crystal  symmetry  system  theory  surface energy [J/m²]
Ti5Sn  No. 11  (0 1 0) slab  r2SCAN  1.8
Li5PS  No. 194  (10-10) slab  r2SCAN  0.5